First-principles data

polar orthorhombic (Pca21) HfO₂ with In on 6.25% of the cation sites and compensating vacancies on 1.56% of the O sites, (111) film, -2% biaxial strain, one Hf₃₀In₂O₆₃ SQS by r2SCAN meta-GGA (remark: not checked against measurements) -> tr(ε^S)/3 (static, relative) 20.3, out-of-plane static relative permittivity of the film, strain-clamped 21.8, mean high-frequency relative permittivity 4.67, low-frequency dielectric constant along [100], the long axis, at constant strain 17.9, strain-clamped static dielectric constant εbb 21.5, εc at fixed strain (static, polar axis) 21.7
Ca₂HfO₄ in the Ruddlesden-Popper structure, (001) film at 0% biaxial strain, space group Pbca, the ideal Ruddlesden-Popper cell's axes a ≤ b, single domain at 0 K and fixed strain by DFT (PBEsol) (remark: not checked against measurements) -> average static dielectric constant 19.2, static relative permittivity along the film normal 14.4, static εr (E ∥ a) 21.5, static permittivity εb 21.5, static dielectric tensor component εcc 14.4
polar orthorhombic (Pca21) Hf0.5Zr0.5O2 with La on 6.25% of the cation sites, Al on 6.25% of the cation sites and compensating vacancies on 3.12% of the O sites, stress-free, one quasi-random Hf14Zr14La2Al2O62 cell by r2SCAN meta-GGA (remark: the polar phase is strongly distorted) -> tr(ε^S)/3 (static, relative) 29.3, low-frequency dielectric constant along [100], the long axis, at constant strain 21.2, strain-clamped static dielectric constant εbb 28.3, εc at fixed strain (static, polar axis) 38.5
ZrO₂:Ca (3.12 cat%) in the monoclinic P21/c phase with compensating V_O on 1.56% of sites, in-plane cell vectors of the polar phase's (001) plane scaled by +1% biaxial strain, own orientation of lowest energy, one special quasi-random Zr₃₁CaO₆₃ cell by DFT-LDA (remark: not checked against measurements) -> tr(ε^S)/3 (static, relative) 19.8, out-of-plane static dielectric constant (constant strain, long axis parallel to the film normal, twofold axis perpendicular to it) 16.3, mean high-frequency relative permittivity 5.24, smallest principal component of the clamped static dielectric tensor 16.1, intermediate principal static dielectric constant at constant strain 21.2, greatest principal value of the static relative permittivity tensor at zero strain change 22.0
polar orthorhombic (Pca21) ZrO₂ with La on 6.25% of the cation sites and compensating vacancies on 1.56% of the O sites, (111) film, +1% biaxial strain, one Zr₃₀La₂O₆₃ SQS by r²SCAN+rVV10 (remark: not checked against measurements) -> tr(ε^S)/3 (static, relative) 27.8, out-of-plane static relative permittivity of the film, strain-clamped 27.3, mean high-frequency relative permittivity 5.01, low-frequency dielectric constant along [100], the long axis, at constant strain 23.0, strain-clamped static dielectric constant εbb 28.7, εc at fixed strain (static, polar axis) 31.7
periodic (111) heterostructure of alternating B1-phase MgO and BeO layers, 2 and 1 cation planes in turn, stress-free, space group Pc, pseudocubic axes a ≤ b ≤ c, single domain at 0 K and fixed strain by r²SCAN+rVV10 with PBEsol's Born charges and ε∞ (remark: not checked against measurements; the rock-salt cell is probably only metastable; the rock-salt cell is far from its ideal form; functionals give different space groups; r2SCAN+rVV10 misses the rise in permittivity seen in real (Be,Mg)O films) -> average static dielectric constant 9.04, zero-frequency relative permittivity along the layer normal 9.36, static εr (E ∥ a) 9.03, static permittivity εb 9.03, static dielectric tensor component εcc 9.06
Al+V co-substituted HfO₂ with the tetragonal P42/nmc structure (cation-site fractions: 3.12% Al, 3.12% V), zero external stress, random alloy modelled by one Hf₃₀AlVO₆₄ SQS by DFT (PBEsol) (remark: the same calculation in r2SCAN+rVV10 missed its lab check; the tetragonal cell is distorted, and is tetragonal only on average) -> tr(ε^S)/3 (static, relative) 40.1, smallest principal component of the clamped static dielectric tensor 21.0, intermediate principal static dielectric constant at constant strain 47.5, greatest principal value of the static relative permittivity tensor at zero strain change 52.0
rutile (TiO₂)_8 cell with Be occupying 1 of the Ti sites and 1 of the interstitial sites, lowest-energy arrangement identified, unstressed, P1, a ≤ b in the ideal rutile setting, single-domain constant-strain response at 0 K by r²SCAN+rVV10 with PBEsol's Born charges and ε∞ (remark: this method missed its lab check; the rutile cell is partly reconstructed; the cell is polar, so this may be a frozen ferroelectric's response; undoped rutile TiO2 comes out much too soft) -> average static dielectric constant 138, static εr (E ∥ a) 157, static permittivity εb 195, static dielectric tensor component εcc 62.7
rutile TiO₂ with 2 Al_Ti and 1 V_O per 8-f.u. cell, lowest arrangement found, (101) film at 0% biaxial strain, space group Cm, the ideal rutile cell's axes, single domain at 0 K and fixed strain by DFT (PBEsol) (remark: the same calculation in r2SCAN+rVV10 missed its lab check; undoped rutile TiO2 comes out much too soft) -> average static dielectric constant 45.3, static relative permittivity along the film normal 67.0, static εr (E ∥ a) 29.2, static permittivity εb 29.1, static dielectric tensor component εcc 77.7
Hf₀.₅Zr₀.₅O₂:Ba (3.12 cat%) in the monoclinic P21/c phase with compensating V_O on 1.56% of sites, in-plane cell vectors of the polar phase's (001) plane scaled by -1% biaxial strain, own orientation of lowest energy, one special quasi-random Zr₁₆Hf₁₅BaO₆₃ cell by r²SCAN+rVV10 (remark: not checked against measurements) -> tr(ε^S)/3 (static, relative) 18.3, out-of-plane static dielectric constant (constant strain, long axis parallel to the film normal, twofold axis perpendicular to it) 15.9, mean high-frequency relative permittivity 4.76, smallest principal component of the clamped static dielectric tensor 15.4, intermediate principal static dielectric constant at constant strain 19.7, greatest principal value of the static relative permittivity tensor at zero strain change 20.0
P42/nmc tetragonal ZrO₂, Ga on 6.25% of cation sites, compensating O vacancies on 1.56% of O sites, in-plane cell vectors of the polar phase's (001) plane scaled by 0% biaxial strain, own orientation of lowest energy, one special quasi-random Zr₃₀Ga₂O₆₃ cell by r2SCAN meta-GGA (remark: the same calculation in r2SCAN+rVV10 missed its lab check) -> tr(ε^S)/3 (static, relative) 49.0, static permittivity normal to the film at fixed strain, with its fourfold axis in the film's plane 64.3, smallest principal component of the clamped static dielectric tensor 18.6, intermediate principal static dielectric constant at constant strain 59.0, greatest principal value of the static relative permittivity tensor at zero strain change 69.3
Si-doped m-HfO₂ (P21/c), 6.25 cat% Si, in-plane cell vectors of the polar phase's (111) plane scaled by -3% biaxial strain, own orientation of lowest energy, one special quasi-random Hf₃₀Si₂O₆₄ cell by r²SCAN+rVV10 (remark: not checked against measurements; the monoclinic phase is strongly distorted) -> tr(ε^S)/3 (static, relative) 19.7, clamped out-of-plane static permittivity, long axis ≈55° and twofold axis ≈55° from the film normal, normal within its acute angle 18.4, mean high-frequency relative permittivity 4.51, smallest principal component of the clamped static dielectric tensor 14.7, intermediate principal static dielectric constant at constant strain 19.3, greatest principal value of the static relative permittivity tensor at zero strain change 25.2
P42/nmc tetragonal HfO₂, Y on 6.25% of cation sites, compensating O vacancies on 1.56% of O sites, in-plane cell vectors of the polar phase's (111) plane scaled by +3% biaxial strain, own orientation of lowest energy, one special quasi-random Hf₃₀Y₂O₆₃ cell by DFT-LDA (remark: the same calculation in r2SCAN+rVV10 missed its lab check; the tetragonal cell is distorted, and is tetragonal only on average) -> tr(ε^S)/3 (static, relative) 26.4, out-of-plane static permittivity at fixed strain, fourfold axis about 55° from the film normal 22.0, smallest principal component of the clamped static dielectric tensor 19.9, intermediate principal static dielectric constant at constant strain 26.4, greatest principal value of the static relative permittivity tensor at zero strain change 33.0
tetragonal (P42/nmc) HfO2, clamped to the polar phase's (001) plane at +1% biaxial strain, in its own lowest orientation by DFT (PBEsol) (remark: the same calculation in r2SCAN+rVV10 missed its lab check; linear only in small fields; functionals disagree widely) -> tr(ε^S)/3 (static, relative) 199.3, static permittivity normal to the film at fixed strain, with its fourfold axis in the film's plane 263.0, smallest principal component of the clamped static dielectric tensor 17.4, intermediate principal static dielectric constant at constant strain 262.9, greatest principal value of the static relative permittivity tensor at zero strain change 317.6
monoclinic (P21/c) HfO2 with Ce on 6.25% of the cation sites, stress-free, one quasi-random Hf30Ce2O64 cell by DFT-LDA -> tr(ε^S)/3 (static, relative) 18.3, smallest principal component of the clamped static dielectric tensor 15.2, intermediate principal static dielectric constant at constant strain 18.9, greatest principal value of the static relative permittivity tensor at zero strain change 20.9
polar orthorhombic (Pca21) ZrO2 with Sr on 3.12% of the cation sites and compensating vacancies on 1.56% of the O sites, (111) film at +3% biaxial strain, one quasi-random Zr31SrO63 cell by r2SCAN meta-GGA (remark: not checked against measurements; the polar phase is strongly distorted) -> tr(ε^S)/3 (static, relative) 35.1, out-of-plane static relative permittivity of the film, strain-clamped 37.4, mean high-frequency relative permittivity 4.93, low-frequency dielectric constant along [100], the long axis, at constant strain 24.0, strain-clamped static dielectric constant εbb 35.0, εc at fixed strain (static, polar axis) 46.3
niobium and nitrogen co-doped monoclinic Hf₀.₅Zr₀.₅O₂ (P21/c) with cation-site and anion-site dopant fractions of 6.25% and 3.12% respectively, zero external stress, random alloy modelled by one Hf₁₅Zr₁₅Nb₂O₆₂N₂ SQS by r²SCAN+rVV10 -> tr(ε^S)/3 (static, relative) 19.2, smallest principal component of the clamped static dielectric tensor 15.7, intermediate principal static dielectric constant at constant strain 20.3, greatest principal value of the static relative permittivity tensor at zero strain change 21.8
HfO₂:Ba (9.38 cat%) in the monoclinic P21/c phase with compensating V_O on 4.69% of sites, zero external stress, random alloy modelled by one Hf₂₉Ba₃O₆₁ SQS by DFT (PBEsol) -> tr(ε^S)/3 (static, relative) 19.5, smallest principal component of the clamped static dielectric tensor 16.4, intermediate principal static dielectric constant at constant strain 20.3, greatest principal value of the static relative permittivity tensor at zero strain change 21.8
HfO₂:Gd (12.5 cat%) in the monoclinic P21/c phase with compensating V_O on 3.12% of sites, in-plane cell vectors of the polar phase's (111) plane scaled by +2% biaxial strain, own orientation of lowest energy, one special quasi-random Hf₂₈Gd₄O₆₂ cell by DFT (PBEsol) (remark: not checked against measurements) -> tr(ε^S)/3 (static, relative) 19.1, clamped out-of-plane static dielectric constant, long axis tilted ~55° and 2-fold axis ~55° from the film normal, the normal lying within the obtuse angle 19.5, mean high-frequency relative permittivity 4.98, smallest principal component of the clamped static dielectric tensor 16.4, intermediate principal static dielectric constant at constant strain 19.8, greatest principal value of the static relative permittivity tensor at zero strain change 21.0
perovskite-type SrTiO₃/BaTiO₃ superlattice with (110) interfaces, 1 and 3 cation planes in turn, stress-free, space group Pm, pseudocubic axes a ≤ b, single domain at 0 K and fixed strain by r²SCAN+rVV10 with PBEsol's Born charges and ε∞ (remark: this method missed its lab check; the cell is polar, so this may be a frozen ferroelectric's response; omits the quantum motion that keeps real SrTiO3 non-polar) -> average static dielectric constant 70.6, zero-frequency relative permittivity along the layer normal 72.5, static εr (E ∥ a) 60.6, static permittivity εb 60.6, static dielectric tensor component εcc 90.7
ZrO₂:La,Nb (6.25 and 6.25 cat%, respectively) in the monoclinic P21/c phase, in-plane cell vectors of the polar phase's (001) plane scaled by +2% biaxial strain, own orientation of lowest energy, one special quasi-random Zr₂₈La₂Nb₂O₆₄ cell by r2SCAN meta-GGA (remark: not checked against measurements) -> tr(ε^S)/3 (static, relative) 22.7, static relative permittivity perpendicular to the film, strain fixed, long and twofold axes in-plane 26.3, mean high-frequency relative permittivity 4.90, smallest principal component of the clamped static dielectric tensor 18.1, intermediate principal static dielectric constant at constant strain 22.8, greatest principal value of the static relative permittivity tensor at zero strain change 27.3
Be-substituted rocksalt MgO (2 Be_Mg per 16-f.u. cell), one quasi-random cell, (001) film clamped to the lattice of TiN, space group P1, pseudocubic axes a ≤ b, single domain at 0 K and fixed strain by DFT (PBEsol) (remark: the same calculation in r2SCAN+rVV10 missed its lab check; r2SCAN+rVV10 misses the rise in permittivity seen in real (Be,Mg)O films) -> average static dielectric constant 10.4, static relative permittivity along the film normal 9.82, static εr (E ∥ a) 10.3, static permittivity εb 11.1, static dielectric tensor component εcc 9.83
P42/nmc tetragonal Hf₀.₅Zr₀.₅O₂, Ba on 3.12% of cation sites, compensating O vacancies on 1.56% of O sites, zero external stress, random alloy modelled by one Zr₁₆Hf₁₅BaO₆₃ SQS by DFT-LDA (remark: the same calculation in r2SCAN+rVV10 missed its lab check; the tetragonal cell is distorted, and is tetragonal only on average) -> tr(ε^S)/3 (static, relative) 30.1, smallest principal component of the clamped static dielectric tensor 25.8, intermediate principal static dielectric constant at constant strain 31.8, greatest principal value of the static relative permittivity tensor at zero strain change 32.5
polar orthorhombic (Pca21) Hf₀.₅Zr₀.₅O₂ with Ga on 6.25% of the cation sites and compensating vacancies on 1.56% of the O sites, (111) film, +1% biaxial strain, one Hf₁₅Zr₁₅Ga₂O₆₃ SQS by r2SCAN meta-GGA (remark: not checked against measurements) -> tr(ε^S)/3 (static, relative) 25.6, out-of-plane static relative permittivity of the film, strain-clamped 25.9, mean high-frequency relative permittivity 4.80, low-frequency dielectric constant along [100], the long axis, at constant strain 20.8, strain-clamped static dielectric constant εbb 27.4, εc at fixed strain (static, polar axis) 28.6